Simulation summary

We ran r²SCAN+rVV10 on the reaction Si-C + NH3 → Si-NH2 + H-C of one molecule with one Si-C bond in amorphous silicon oxycarbide with 9% C and no H (modelled as Si42C10O64) (at one 1.89 Å bond picked as typical, with the attacked Si bonded to 2 O and 2 C, and the leaving C to 4 Si at angles of 84°, 103° and 112° to the bond) (remark: not checked against measurements; the glass is a bond-switching model; other bonds change too) and found that its insertion energy of the intact molecule from the gas phase to a site beside the bond in the empty glass is 0.45 eV.
When ZnEt2 adsorbed on bare GaAs(110) (coverage 0.74 per nm², reacted: split into ZnC2H5 (on As) and C2H5 (on Ga), 1 Zn-C bond opened) is calculated with RPBE-D3//r²SCAN+rVV10 (remark: the same calculation in r2SCAN+rVV10 missed its lab check; other products may be lower), the energy change on reactive adsorption of the gas-phase molecule (negative if exothermic) is -1.42 eV.
We ran LDA on rutile TiO$_{2}$ with 2 Ti replaced by Ga and 1 oxygen vacancy in a supercell of 8 formula units (single-domain (110) thin film coherent with RuO$_{2}$, at 0 K and constant strain, energetically preferred among sampled configurations, P1 structure, axes a ≤ b of the rutile parent cell) (remark: the same calculation in r2SCAN+rVV10 missed its lab check; for one orientation of the dopants; the cell is polar, so this may be a frozen ferroelectric's response; r2SCAN+rVV10 missed a lab check of how strain shifts anatase's soft mode; undoped rutile TiO2 comes out much too soft) and found that its field-induced polarization perpendicular to the film at 1 MV/cm, for the softer field polarity is 8.80 μC/cm² and its electrostatic energy density stored at 1 MV/cm in the dielectrically softer direction along the film normal is 4.94 J/cm³.
We ran PBEsol on a single Ni adatom on Ag(111) (remark: the same calculation in r2SCAN+rVV10 missed its lab check on metal adatoms) and found that its E$_{ads}$ (vs. isolated atom, negative = bound) is -3.066 eV.
We ran optB88-vdW//rev-vdW-DF2 on Al(CH$_{3}$)Cl(ads) → AlCl(ads) + CH$_{3}$(ads) on Al$_{3}$Ti(110) with Al termination (remark: the same calculation in rev-vdW-DF2 missed its lab check; the top lies below the separated reactants or products) and found that its activation barrier relative to the adsorbed reactant is 0.45 eV.
We ran ωB97M-V/SMD//B3LYP-D4 on the aqueous cleavage of the Ge-O bond of Ge(OH)3-OGeH3 (a cluster model of GeO2) by F⁻ (3 further explicit waters, etchant at 1 mol/L, an alternative to the lowest path found, associative path) (remark: this method missed its lab check) and found that its activation free energy at 25 °C (largest rise from the reactants or any earlier minimum) is 76.1 kJ/mol.
When the surface reaction CH$_{3}$N(CH$_{2}$)NH$_{2}$* + O* ⟶ CH$_{3}$N(CH)NH$_{2}$* + OH* on the Ru(0001) slab is calculated with r²SCAN+rVV10//rev-vdW-DF2 (remark: not checked against measurements), the ΔE$_{r}$ (each adsorbed species calculated separately) is 0.62 eV.
When an O atom (bonded to 2 Ga and 1 Zn; 3.45 Å from the defect) at an O vacancy (charge +2; the missing O was bonded to 1 In and 2 Zn; nearest metals In at 2.3 Å, Zn at 2.6 Å, Zn at 2.9 Å, Zn at 2.9 Å and Zn at 3.1 Å) in amorphous In-Ga-Zn oxide (In:Ga:Zn = 1:3:6) is calculated with LAK on r²SCAN geometries (remark: such values missed their lab check; a learned potential made the glass), the ¹⁷O C_Q is 4.32 MHz.
When one Ni atom on a free-standing octahedral (1T) TiS$_{2}$ monolayer missing one S atom from its upper face is calculated with rev-vdW-DF2 on r²SCAN+rVV10 geometries (remark: the same calculation in r2SCAN+rVV10 missed its lab check), the binding energy at the most stable site, relative to the free atom (positive = bound) is 4.84 eV, the energy at the top of the pass-through barrier, relative to the atom far from the sheet is -3.17 eV, the most favourable site energy, adatom on the perfect sheet taken as zero is -0.06 eV and the energy change from an adatom on the pristine sheet to the transition state for crossing the sheet is 1.60 eV.
We ran PBEsol on HSE06 geometries on a vacancy of N in wurtzite GaN [P63mc] (charge 0, spin 1/2, about Cs symmetry, nucleus: Ga with 3 N at 1.95 to 2.00 Å, 3.16 Å from the atom with the most spin, mean of 2 alike) and found that its ⁶⁹Ga quadrupolar coupling constant C$_{Q}$ is 25.8 MHz and its atomic spin population (Voronoi partitioning) is 0.129 electrons.
When the Se–In pair (neutral atoms, isolated) (lowest electronic state found, relative to the separated-atom limit) is calculated with scalar-relativistic Hartree-Fock (remark: not checked against measurements), the E$_{int}$ at R = 0.8 Å is 504.6 eV, the E$_{int}$ at R = 0.9 Å is 308.6 eV, the E$_{int}$ at R = 1 Å is 190.4 eV, the E$_{int}$ at R = 1.1 Å is 120.1 eV, the E$_{int}$ at R = 1.2 Å is 77.39 eV and the E$_{int}$ at R = 1.3 Å is 50.60 eV.
When the product complex of the gas-phase ligand exchange Pt(acac)2 + Al(CH3)3 → Pt(acac)(CH3) + Al(acac)(CH3)2 (singlet; acac: acetylacetonate) is calculated with ωB97X-D3(BJ), the Al-O internuclear distance for the bond formed in going from reactants to products is 1.82 Å and the Al-O Mayer bond order (bond formed by the reaction) is 1.52.
When N on O's site next to interstitial H in rutile GeO2 [P42/mnm] (in its lowest form at each charge) is calculated with HSE06 (remark: the supercell may bias an open shell's anisotropy; not checked against measurements), the sensitivity of the defect formation energy to biaxial tensile strain in the (001) plane, charge state +1, electron chemical potential at the VBM is -99 meV/%, the rate of change of the formation energy with uniaxial-stress tensile strain along [100], q = +1, Fermi energy at the valence band edge, lowest value over orientations is -65 meV/% and the strain coefficient of the formation energy (tension positive) for uniaxial loading along [100] with free lateral relaxation, most positive over orientations, charge +1, Fermi level at E$_{V}$ is 11 meV/%.
When thermal AB-cycle ALD of CoSi$_{2}$ (A = CoCl$_{2}$, B = SiH$_{2}$I$_{2}$) on Si-terminated CoSi$_{2}$(111) (doses: 10 Pa for 2 s then 100 Pa for 10 s, with 5 s purges) is calculated with a mean-field microkinetic model on optB88-vdW//rev-vdW-DF2 (worse than guessing on published processes) (remark: this model missed its lab check; growth from the precursor alone may be false; some by-products' volatility is assumed; saturation is unsure, as dense layers rebuild the surface; unlimited, CVD-like growth from an endless supply of gas, off the film's composition), the net Co growth per cycle at 400 °C is 2.9 atoms/nm² and the net Si growth per cycle at 400 °C is 0.15 atoms/nm².
When the reaction [C4H4N]* + Hf(NMe2)4 → NMe2* + [C4H4N]Hf(NMe2)3 (Hf(NMe2)4 = tetrakis(dimethylamido)hafnium) at a full inhibitor layer of pyrrole (bound by pyrrole + OH* → C4H4N* + H2O; 3.3 per nm²), less one molecule per cell, on a-HfO$_{2}$ with an OH site density of 6.7 sites/nm² (supercell area of 1.19 nm²) is calculated with ωB97M-V//r²SCAN+rVV10 (remark: not checked against measurements; from a constrained structure, not a true saddle; one patch of a glass that a learned potential made; the products lie above the transition state), the E$_{TS}$ relative to the separated reactants is -0.75 eV.
When the etch step (*O)3SiF + HF(g) + iPrOH(g) → (*O)2SiF2 + *OH + CH3(CH(CH3)(OH))(g) (HF breaking the Si-O back bond, with iPrOH as the proton's relay) on OH-functionalized amorphous SiO$_{2}$ at 4.1 OH/nm² (at the silicon atom that originally has one 1.58 Å Si-F bond and 1.60, 1.61 and 1.63 Å Si-O bonds, losing the 1.61 Å bond, 1.45 nm² per cell) is calculated with r²SCAN+rVV10 (remark: one patch of a glass that a learned potential made; one site of one small amorphous model; the reference surface relaxed to a lower form; the surface is metastable, as it has a lower form), the interatomic distance between the newly bonded Si and F atoms in the product is 1.58 Å and the interatomic distance between the newly bonded O and H atoms in the product is 0.96 Å.
When C adatom on free-standing monolayer 2H-WS$_{2}$ is calculated with HSE06 (remark: the same atoms are lower as another defect; the spin is unsure; such sites, shapes and spins missed their lab check), the net spin magnetic moment (q = 0) is 0.0 Bohr magnetons.
When an H atom (of a hydroxyl; nearest O at 0.977 and 1.90 Å; its O has In at 2.21 Å (which has 6 O), In at 2.25 Å (5 O)) at interstitial H (charge +1; as a hydroxyl; nearest metals Ga at 2.4 Å, In at 2.6 Å, In at 2.7 Å, In at 2.9 Å and In at 3.0 Å) in amorphous indium gallium zinc oxide with an atomic ratio of In:Ga:Zn = 1:2:1 is calculated with r2SCAN (remark: such values missed their lab check, which had only other elements; a learned potential made the glass), the ²H quadrupolar coupling constant (C_Q) is 0.254 MHz and the EFG asymmetry parameter η is 0.07.
When an O atom (neighbours In at 2.05 Å (which has 5 O), In at 2.15 Å (5 O), In at 2.16 Å (6 O); 3.01 Å from the defect) at an O vacancy (charge +1; the missing O was bonded to 2 In and 1 Ga; nearest metals In at 1.8 Å, In at 2.1 Å, Ga at 2.3 Å, In at 3.0 Å and Ga at 3.4 Å) in amorphous indium gallium zinc oxide with an atomic ratio of In:Ga:Zn = 3:2:1 is calculated with LAK on r²SCAN geometries (remark: a learned potential made the glass; it may ionize in a larger cell; this form is never the stable one in HSE06), the s-orbital spin population in the atom's PAW sphere is 0.006 electrons and the n$_{p}$↑ − n$_{p}$↓ within the atomic PAW sphere is 0.034 electrons.
When adsorption structure of XeF$_{2}$ on unterminated cubic TaN(100), distorted (coverage 0.65 per nm², reacted: split into Xe (on Ta) and 2 × F (on Ta), 2 Xe-F bonds opened) is calculated with r²SCAN+rVV10 (remark: the thin slab distorts; the surface is metastable, as it has a lower form), the dispersion component of the adsorption energy from the nonlocal correlation functional is -0.31 eV.
When SrGa2 [P6/mmm] is calculated with RPBE + Boltzmann transport with electron-phonon scattering (remark: the same calculation in r2SCAN missed its lab check), the electron-phonon resistivity at 295 K along [100] is 28.3 micro-ohm cm, the c-axis phonon-limited resistivity at 295 K is 59.6 micro-ohm cm, the phonon-limited electrical resistivity at 295 K from the direction-averaged conductivity is 34.4 micro-ohm cm and the EMFP at 295 K (ρλ product / phonon-limited resistivity) is 6.21 nm.
We ran PBEsol on r²SCAN geometries on zirconium replacing aluminum at the intrinsic stacking fault on the (111) plane in cubic aluminum arsenide [No. 216] (net charge +1 e) (remark: not checked against measurements) and found that its dopant segregation energy at the site closest to the fault plane, taken from the side of the polar fault with the lower dopant energy, negative values meaning segregation is favored is -0.075 eV.
We ran r²SCAN + SOC on monoclinic C9 La7 Os4 [No. 12] (structure optimized with r2SCAN, axes chosen so that a > c > b) and found that its ⟨v$_{F}$⟩ is 1.80 ×10⁵ m/s.
We ran B2GP-PLYP-D3(BJ)//ωB97X-D3(BJ) on the gas-phase dissociative electron attachment e⁻ + Te(CF3)Cl → TeCl + CF3⁻ (remark: not checked against measurements) and found that its E$_{th}$ (thermochemical, 0 K) is 0.33 eV.